Simulation summary

Ni2B [I4/mcm], +2% biaxial strain in the (001) plane, other dimensions held; WC; density of states N(E) averaged over approximately EF ± 0.2 eV: 0.661 states/eV per atom
Ga3Al2BP6 [P3m1]; BEEF-vdW (remark: without LO-TO splitting); highest-frequency Γ mode without LO–TO splitting: 709 cm-1
hcp Cd; HSE06; frequency of the lowest Γ-point optical mode (negative values denote imaginary frequencies): 37.27 cm-1
Mo3Ru [P4/mmm]; LDA; cell volume per atom: 14.7 Å³/atom
Nb4VCrC2N4 [Cm], -1.5% biaxial strain in the (100) plane; HSE06; cell volume per atom: 9.8 Å³/atom
ZnAlSbS [R3m]; r2SCAN; theoretical band gap: 0.22 eV
Sr3AsBr3 [Pm-3m]; PET-OMAD-S+D3(BJ) (machine-learned potential); polycrystalline longitudinal sound velocity: 3.840 km s⁻¹; transverse acoustic velocity vT in polycrystalline form: 2.186 km s⁻¹; θD^el: 226.8 K
TiTaSi3C5 [P3m1]; PBEsol; frequency of the lowest Γ-point optical mode (negative values denote imaginary frequencies): 53.22 cm-1